Calculated properties

free-standing ZrO2 slab (parent phase: polar orthorhombic Pca21, orientation: (111), cation layers: 5), polarization along c, H2O adsorbed on both sides, 2 per side per 46 Å² surface cell; r2SCAN+rVV10 (remark: not checked against measurements; includes the effect of the field from its faces' net charge; it may have no barrier to the lower form; only metastable); surface excess energy per unit area relative to the parent crystal and gaseous H2O at 0 K, averaged over both sides: 0.565 J m⁻²; energy measured from the monoclinic (P21/c) bulk and a reservoir of free H2O at 0 K: 196.2 meV per cation; relative energy (vs. this slab's lowest-energy structure found): 3 meV per cation
free-standing HfO2 slab (parent phase: polar orthorhombic Pca21, orientation: (101), cation layers: 8), polar c direction, ε_∥ = -1.5% (biaxial), both faces bare, their signs taken from the polarization as cut; PBEsol on r2SCAN+rVV10 geometries (remark: not checked against measurements; the film left that phase as it relaxed, and what it became depends on the search); surface excess energy per unit area, averaged over both sides and referenced to the equally strained crystal: 1.920 J m⁻²; E_rel (ref. bulk m-phase, P21/c, at zero strain): 608.7 meV per cation; vacuum level offset ΔE_vac (positive polar face minus negative polar face): 0.00 eV
freestanding Hf0.5Zr0.5O2 membrane with (112) faces and 5 cation layers, derived from the tetragonal P42/nmc polymorph, bare slab with cations ordered in alternating Hf and Zr planes, Miller indices for a 3.6 × 3.6 × 5.2 Å cell; r2SCAN+rVV10 (remark: not checked against measurements; the film left that phase as it relaxed, and what it became depends on the search); surface excess energy per unit area relative to the parent crystal, averaged over both sides: 1.889 J m⁻²; energy with respect to the bulk monoclinic (P21/c) phase: 959.8 meV per cation; absolute electrostatic potential energy difference between the vacuum regions on either side of the slab: 0.00 eV